{"compound": "cobalt diffusing through bulk rhodium", "method": "PBEsol", "remark": "the same calculation in r2SCAN missed its lab check", "excess energy of Co on a substitutional site over the most favorable Co configuration there [eV]": 0.00, "E(Co_Rh + V_Rh pair) − E(most stable Co state there) [eV]": 2.05}
{"compound": "clean GaAs(110) surface", "system": "reaction PH3(g) → PH2* + H* (dissociative adsorption; PH2 goes to the Ga atom and H to the Sb atom) at two bonded surface atoms (bare Ga and bare Sb), lateral cell area of 1.35 nm²", "method": "HSE06-D3(BJ)//r2SCAN+rVV10", "remark": "not checked against measurements", "pre-reaction adsorption energy, negative when bound [eV]": -0.95, "E(product) − E(separated reactants) [eV]": -0.03}
{"compound": "hafnium zirconate (HfZrO4)", "space_group": "P2_1, no. 4", "system": "Sr-for-Zr substitution (SrZr), ordered alloy", "method": "r2SCAN with HSE06 band edges", "minimum stable charge q_min [e]": -2}
{"compound": "normal spinel magnesium aluminium oxide", "system": "Se-for-O substitution (SeO)", "method": "r2SCAN with HSE06 band edges", "remark": "a further charge may be stable", "maximum stable charge state, q_max [e]": 4, "minimum stable charge q_min [e]": 0.00}
{"compound": "OH-terminated α-cristobalite SiO2(101) with 4.9 single Si-OH groups per nm²", "system": "band of the Si-O stretch of OH bonded to Si (mixed with the motion of the slab's own bonds; bend of OH bonded to Si; 7 modes per cell) at the reacting site after the step O-H* + RuCpEt(CO)2 → O-Ru(C5H5)(CO)2* + C2H6, A_cell = 1.6 nm²", "method": "r2SCAN+rVV10", "remark": "such values missed their lab check in r2SCAN+rVV10; the product may have lower forms", "lowest harmonic frequency in the band [cm^-1]": 899, "harmonic wavenumber of the highest mode in the band [cm^-1]": 973}
{"compound": "HF adsorbed on CsCl-type RuSi(110), Ru/Si termination, F precoverage 14.4 nm⁻²", "system": "lateral cell area: 0.97 nm²", "method": "optB88-vdW//rev-vdW-DF2", "remark": "the same calculation in rev-vdW-DF2 missed its lab check on clean surfaces; the surface itself rearranges; the layer rearranges into a lower form than its reference; an adsorbed state may be short-lived; the layer has a lower arrangement that the search missed; the search may have missed a lower arrangement of the layer; may include a further rebuilding of the surface; the layer is metastable", "surface binding energy of the adsorbate, E_b (negative if bound) [eV]": -0.34}
{"compound": "clean gold (111) surface", "system": "ordered monolayer of the carboxylic acid C3H6O2 (R-COOH → RCOO* + ½ H2, R = ethyl), molecular coverage 5.49 nm⁻², 2 per periodic cell", "method": "r2SCAN+rVV10 on rev-vdW-DF2 geometries", "remark": "this kind of calculation missed its lab check; such changes were mostly too negative; without the herringbone reconstruction", "change in work function after coating (Δφ) [eV]": -0.73}
{"compound": "amorphous In-Ga-O with In:Ga = 1:5", "system": "Ga atom (bonded to 4 O; 3.31 Å from the defect) at interstitial H (charge +1; as a hydroxyl; nearest metals Ga at 2.4 Å, Ga at 2.5 Å, In at 2.5 Å, Ga at 2.7 Å and Ga at 3.3 Å)", "method": "r2SCAN", "remark": "such values missed their lab check; a learned potential made the glass", "⁷¹Ga C_Q [MHz]": 16.4, "η_Q": 0.35}
{"compound": "PbZrO3", "space_group": "Pbam", "system": "interstitial Co", "method": "r2SCAN", "remark": "a lower state may be missing", "no. of unpaired e⁻ (charge +5)": 2, "no. of unpaired e⁻ (charge +3)": 2, "no. of unpaired e⁻ (charge +2)": 1, "no. of unpaired e⁻ (charge +1)": 2, "no. of unpaired e⁻ (charge 0)": 1, "no. of unpaired e⁻ (charge -1)": 0.0}
{"compound": "the reaction NO* → N* + O* on Al-terminated D023-ZrAl3(110)", "method": "r2SCAN+rVV10//rev-vdW-DF2", "remark": "the same calculation in rev-vdW-DF2 missed its lab check", "E_a from the adsorbed reactant [eV]": 0.21}
{"compound": "one Mg adatom at the triangular-microfaceted B step of the Ag(111) surface", "method": "transition-state theory on PBEsol with r2SCAN+rVV10's prefactor", "remark": "the same calculation in r2SCAN+rVV10 missed its lab check on barriers; the prefactor is assumed, and may be tenfold off; only a scale, as the barrier is under 3 kT", "step-down rate per path via exchange with a step-edge atom at 400 °C [s⁻¹]": 1.4e+11}
{"compound": "tetragonal titanium monoaluminide (TiAl)", "space_group": "P4/mmm, no. 123", "system": "L1_0, uniaxial tensile stress along [110] with the remaining stress components relaxed to zero", "method": "r2SCAN", "remark": "past the first instability in r2SCAN", "minimum Ti–Ti distance at maximum stress among atoms that are neighbors in the unstrained crystal [angstrom]": 2.78, "maximum Ti-Ti distance at maximum stress among pairs that are neighbors at zero strain [angstrom]": 3.20, "minimum Al–Al distance at maximum stress among atoms that are neighbors in the unstrained crystal [angstrom]": 2.78, "maximum Al-Al distance at maximum stress among pairs that are neighbors at zero strain [angstrom]": 3.20, "minimum Ti–Al distance at maximum stress among atoms that are neighbors in the unstrained crystal [angstrom]": 2.83, "largest separation of initially neighbouring titanium and aluminum atoms at the highest stress reached [angstrom]": 2.83}
{"compound": "TaN", "space_group": "P-6m2", "system": "dissolved Os, rich limits set by the pure elements or spontaneous vacancies, ignoring other compounds", "method": "r2SCAN", "remark": "this method missed its lab check", "equilibrium activation energy Q for diffusion via Ta vacancies in the Ta-rich limit, measured from its lowest-energy site [eV]": 6.02, "N-rich equilibrium activation enthalpy of diffusion via V_Ta, with its most stable site as the zero of energy [eV]": 3.36}
{"compound": "2H-aluminium nitride", "system": "Zn-Zr pair (ZnAl–ZrAl), charge +1, spin 1/2, about Cs symmetry, nucleus: N with 4 Al at 1.89 Å, 2.92 Å from the atom with the most spin, mean of 2 alike", "method": "r2SCAN on HSE06 geometries", "e²Qq/h (¹⁴N) [MHz]": 0.29, "atomic spin population (Voronoi partitioning) [electrons]": 0.049}
{"compound": "hexagonal molybdenum monophosphide (MoP)", "space_group": "P-6m2, no. 187", "system": "Ag-for-P substitution (AgP)", "method": "r2SCAN", "remark": "not checked against measurements", "defect formation energy of dissolved Ag, chemical potentials fixed by bulk Ag and bulk P [eV]": 4.16}
{"compound": "zinc-blende GaAs", "space_group": "F-43m", "system": "Sn on As's site, net spin 1 μB at charge 0 and 0 μB at charge -1", "observed": "GaAs (F-43m): defect level above the valence band = 171 meV (for Sn, acceptor, As site), defect level above the valence band = 0.167 eV (for Sn, acceptor, As site)", "method": "DD-r2SCAN", "(−1/0) charge transition level above the VBM [eV]": 0.26, "(−1/0) charge transition level below the CBM [eV]": 1.09}
{"compound": "Al substituting for W at the coincidence interface of tetragonal WSi2(110) with Si-terminated 3C-SiC(111)", "system": "Γ = 1/0.71 atoms/nm², 4:9 interface supercell, twisted by 0.2°, SiC lattice strained -1.7% and -2.5%", "method": "r2SCAN", "remark": "this method missed its lab check; an idealized interface, with no sites tried inside the SiC; includes a transfer of charge that parted faces wouldn't have", "effect of solute on work of separation, per solute atom, Rice-Wang (positive = cohesion-enhancing, negative = embrittling), SiC-side fracture surface carrying the solute [eV]": -1.51, "change in work of separation per unit area, solute on the SiC fracture surface [J/m2]": -0.34}
{"compound": "3C-carborundum", "space_group": "F-43m, no. 216", "system": "Ag-for-Si substitution (AgSi), 3C polytype, charge 0, spin 3/2, about Td symmetry, nucleus: Si with 4 C at 1.88 to 1.89 Å, 6.18 Å from the atom with the most spin, mean of 12 alike", "method": "DD-PBE0 on HSE06 geometries", "atomic spin population (Voronoi partitioning) [electrons]": 0.004}
{"compound": "amorphous In-Zn oxide (In:Zn = 1:5)", "system": "In atom (bonded to 4 O; to 5 O without the defect; 2.42 Å from the defect) at an O vacancy with one H 2.3 Å away (charge -1; as H on metal; the missing O was bonded to 1 In and 4 Zn; the metals nearest to the vacant site are Zn at 1.5 Å, Zn at 1.7 Å, Zn at 2.0 Å, Zn at 2.4 Å and In at 2.4 Å)", "method": "r2SCAN", "remark": "such values missed their lab check, which had only other elements; a learned potential made the glass; it may ionize in a larger cell; metals trap two of the electrons, and in HSE06 such forms are almost never as stable as charge +1", "¹¹⁵In quadrupolar coupling constant C_Q [MHz]": 151, "η_Q": 0.57}
{"compound": "SiHCH3* → SiCH3* + H* on the Ni/Si-terminated NiSi(010) surface (lattice parameters b < a < c)", "method": "rev-vdW-DF2", "remark": "not checked against measurements", "reaction energy with each species adsorbed separately [eV]": -0.18}
{"compound": "amorphous InGaZnO4 of low density (4.75 g/cm³)", "system": "O atom (bonded to 1 In and 2 Zn; to 2 In and 2 Zn without the defect; 3.98 Å from the defect) at interstitial H (charge -1; as a hydroxyl; nearest metals Zn at 2.6 Å, Zn at 2.7 Å, In at 3.0 Å, Ga at 3.5 Å and In at 3.8 Å)", "method": "LAK on r2SCAN geometries", "remark": "such values missed their lab check; a learned potential made the glass; the structure isn't a minimum in HSE06; metals trap two of the electrons, and in HSE06 such forms are almost never as stable as charge +1; includes a lasting rearrangement of the glass", "¹⁷O NMR quadrupolar coupling parameter C_Q [MHz]": -3.14}
{"compound": "Si2H6 adsorbed on Cl-precovered (8.9 nm⁻²) Si-terminated Mo3Si(110)", "system": "lateral cell area: 1.35 nm²", "method": "r2SCAN+rVV10//rev-vdW-DF2", "remark": "the same calculation in rev-vdW-DF2 missed its lab check on clean surfaces; an adsorbed state may be short-lived", "surface binding energy of the adsorbate, E_b (negative if bound) [eV]": -0.35}
{"compound": "A-lanthanum(III) oxide", "system": "Hf-Hf pair (HfLa–HfLa), charge -1, spin 1/2, about C1 symmetry, nucleus: Hf with 5 O at 2.05 to 2.16 Å, part of the defect, 7.63 Å from the atom with the most spin", "method": "HSE06", "remark": "this charge is never the stable one; the cell is far too small for this state; the isotropic part lacks core polarization", "A_iso(¹⁷⁷Hf) [MHz]": 4.32, "axial part (A∥ − A_iso)/2 of the ¹⁷⁷Hf hyperfine tensor [MHz]": 0.05}
{"compound": "reaction NiCp(NO)* → Ni(Cp)* + NO* on Al/Ni-terminated NiAl(110) precovered with 10.7 H per nm²", "system": "lateral cell area: 0.94 nm²", "method": "harmonic transition-state theory on r2SCAN+rVV10//rev-vdW-DF2", "remark": "the same calculation in rev-vdW-DF2 missed its lab check on clean surfaces' barriers; the layer rearranges into a higher form than its reference, and a lower one may exist; the barrier may be too high, as the path starts above the reactants' lowest state; may be too fast, as any rise to the separated fragments isn't counted", "log10(k_1/s⁻¹), forward step, T = 200 °C": 2.6, "log10(k_1/s⁻¹), forward step, T = 300 °C": 4.4, "log10(k_1/s⁻¹), forward step, T = 400 °C": 5.7}